r2SCAN+D3(BJ) predicts that YHOSe (space group P21/m) has a ΔE_f of -2.22 eV per atom.
PBEsol predicts that NbTa5W (space group Cm) has a volume of 17.3 Å³/atom.
r²SCAN gives GeSi3C3Sn (space group Pm) a density of electronic states g(E) within roughly 0.4 eV on either side of the Fermi level of 0.070 states/eV per atom.
MVS predicts that the (100) facet of AuBaGa2Mg (space group Imm2) (8.9 Å film) has a density of electronic states g(E) within roughly 0.2 eV on either side of the Fermi level of 0.652 states/eV per atom.